Simulation summary

Mn6AlGe (space group P4/mmm)
functional: r2SCAN meta-GGA
volume: 13.9 Å3/atom

kagome Sn2Fe3
functional: r²SCAN+DMFT at 600 K with a fixed double counting, paramagnetic
DMFT spectral gap in the paramagnetic state: 0.0 eV
equal-time local moment from DMFT: 2.232 μ_B
long-time local moment from DMFT: 1.58 μ_B

K3AlO3 (space group C2/m), (11-1) surface
functional: r2SCAN meta-GGA
E_vac − E_VBM: 3.11 eV

SrCa4P3O12F (space group P2_1/m)
functional: HSE06 hybrid DFT
calculated band gap: 7.35 eV